Compound & Space group & Method & Result \\
\hline
NiTiSrP$_2$ & I$\bar{4}$m2, no. 119 & r2SCAN & mean Sr Bader volume 18.9 Å³; mean Ti Bader volume 10.0 Å³; mean Ni Bader volume 14.3 Å³; mean P Bader volume 25.3 Å³ \\
CeCo9Ge4 & I4/mcm & r2SCAN & mean Ce Bader volume 19.5 Å³; mean Co Bader volume 11.8 Å³; mean Ge Bader volume 14.9 Å³ \\
Sc$_2$Ag$_3$GeSe$_6$ & C2/m, no. 12 & r2SCAN & mean Ag Bader volume 19.2 Å³; mean Sc Bader volume 10.9 Å³; mean Ge Bader volume 16.2 Å³; mean Se Bader volume 27.5 Å³ \\
Ba3In4Sn7 & C2/m & r2SCAN & mean Ba Bader volume 29.2 Å³; mean In Bader volume 28.8 Å³; mean Sn Bader volume 33.5 Å³ \\
CuPtSr$_2$P$_2$ & P$\bar{6}$m2, no. 187 & r2SCAN & mean Sr Bader volume 18.3 Å³; mean Pt Bader volume 25.5 Å³; mean Cu Bader volume 17.4 Å³; mean P Bader volume 24.5 Å³ \\
GaWFe$_2$ & Fm$\bar{3}$m, no. 225 & r2SCAN & mean Fe Bader volume 11.6 Å³; mean W Bader volume 15.7 Å³; mean Ga Bader volume 12.4 Å³ \\
Sn$_2$ZnTm & P4/nmm, no. 129 & r2SCAN & mean Tm Bader volume 16.9 Å³; mean Zn Bader volume 17.4 Å³; mean Sn Bader volume 27.9 Å³ \\
TlCs$_2$Br$_3$ & C2/m, no. 12 & r2SCAN+rVV10 & mean Cs Bader volume 40.2 Å³; mean Tl Bader volume 35.0 Å³; mean Br Bader volume 45.3 Å³ \\
KTlPdBr6 & C2 & r2SCAN+rVV10 & mean K Bader volume 22.0 Å³; mean Tl Bader volume 20.5 Å³; mean Pd Bader volume 18.8 Å³; mean Br Bader volume 37.8 Å³ \\
NbHfCAs & P$\bar{3}$m1, no. 164 & r2SCAN & mean Hf Bader volume 12.5 Å³; mean Nb Bader volume 12.6 Å³; mean C Bader volume 13.4 Å³; mean As Bader volume 21.6 Å³ \\
ZrRbCsO$_3$ & C2/c, no. 15 & r2SCAN & mean Cs Bader volume 36.6 Å³; mean Rb Bader volume 24.8 Å³; mean Zr Bader volume 11.8 Å³; mean O Bader volume 18.5 Å³ \\
GaMo4Se8 & F-43m & r2SCAN & mean Ga Bader volume 14.7 Å³; mean Mo Bader volume 14.2 Å³; mean Se Bader volume 24.7 Å³ \\
Pa$_2$SrCs$_2$O$_7$ & I4/mmm, no. 139 & r2SCAN & mean Cs Bader volume 34.8 Å³; mean Sr Bader volume 18.1 Å³; mean Pa Bader volume 15.7 Å³; mean O Bader volume 16.0 Å³ \\
SrGa2UCl8 & P2/m & r2SCAN+rVV10 & mean Sr Bader volume 19.5 Å³; mean Ga Bader volume 24.7 Å³; mean U Bader volume 19.0 Å³; mean Cl Bader volume 33.7 Å³ \\
IrZnF$_6$ & P$\bar{3}$1c, no. 163 & r2SCAN & mean Zn Bader volume 8.5 Å³; mean Ir Bader volume 12.0 Å³; mean F Bader volume 12.9 Å³ \\
CaScNi2As2 & P63/mmc & r2SCAN & mean Ca Bader volume 13.8 Å³; mean Sc Bader volume 10.1 Å³; mean Ni Bader volume 15.7 Å³; mean As Bader volume 23.7 Å³ \\
MgSrGe & P4/nmm, no. 129 & r2SCAN & mean Sr Bader volume 22.0 Å³; mean Mg Bader volume 7.5 Å³; mean Ge Bader volume 49.0 Å³ \\
RhTaGe & Pnma, no. 62 & r2SCAN & mean Ta Bader volume 14.4 Å³; mean Rh Bader volume 16.6 Å³; mean Ge Bader volume 14.6 Å³ \\
VMg$_4$O$_5$ & I4/m, no. 87 & r2SCAN+U & mean Mg Bader volume 4.5 Å³; mean V Bader volume 9.4 Å³; mean O Bader volume 13.5 Å³ \\
HfCdTeO$_6$ & P$\bar{3}$1c, no. 163 & r2SCAN & mean Cd Bader volume 15.0 Å³; mean Hf Bader volume 10.2 Å³; mean Te Bader volume 8.5 Å³; mean O Bader volume 14.0 Å³ \\
Fe$_2$Y$_5$B$_6$ & R$\bar{3}$m, no. 166 & r2SCAN & mean Y Bader volume 20.5 Å³; mean Fe Bader volume 21.4 Å³; mean B Bader volume 9.0 Å³ \\
Ga$_2$MgSiN$_4$ & I$\bar{4}$2m, no. 121 & r2SCAN & mean Mg Bader volume 5.1 Å³; mean Ga Bader volume 9.4 Å³; mean Si Bader volume 3.3 Å³; mean N Bader volume 15.1 Å³ \\
Ta$_3$Ti$_3$Sb$_2$ & R32, no. 155 & r2SCAN & mean Ti Bader volume 11.4 Å³; mean Ta Bader volume 19.7 Å³; mean Sb Bader volume 25.0 Å³ \\
metacinnabar (mercury sulfide) & - & r2SCAN+rVV10 & mean Hg Bader volume 25.2 Å³; mean S Bader volume 26.1 Å³ \\
NiCuTe & F$\bar{4}$3m, no. 216 & r2SCAN & mean Cu Bader volume 13.1 Å³; mean Ni Bader volume 12.2 Å³; mean Te Bader volume 24.1 Å³ \\
trinickel boride & P2$_1$/m, no. 11 & r2SCAN & mean Ni Bader volume 10.2 Å³; mean B Bader volume 6.7 Å³ \\
Sn$_2$LiF$_5$ & Cc, no. 9 & r2SCAN & mean Li Bader volume 3.1 Å³; mean Sn Bader volume 21.3 Å³; mean F Bader volume 14.7 Å³ \\
Zn$_4$Au$_3$Ag$_2$ & C2/m, no. 12 & r2SCAN & mean Ag Bader volume 16.6 Å³; mean Au Bader volume 20.4 Å³; mean Zn Bader volume 12.1 Å³ \\
thallium cobalt trichloride & Pbca, no. 61 & r2SCAN+U & mean Tl Bader volume 31.6 Å³; mean Co Bader volume 10.3 Å³; mean Cl Bader volume 27.7 Å³ \\
Fe$_2$MnGe$_2$ & Pmma, no. 51 & r2SCAN & mean Mn Bader volume 12.0 Å³; mean Fe Bader volume 11.6 Å³; mean Ge Bader volume 17.6 Å³ \\
SrNiHf2N4 & Cmcm & r2SCAN & mean Sr Bader volume 15.8 Å³; mean Ni Bader volume 9.4 Å³; mean Hf Bader volume 10.8 Å³; mean N Bader volume 13.7 Å³ \\
Zr$_2$Ba$_3$Se$_7$ & I4/mmm, no. 139 & r2SCAN+rVV10 & mean Ba Bader volume 29.1 Å³; mean Zr Bader volume 12.8 Å³; mean Se Bader volume 35.5 Å³ \\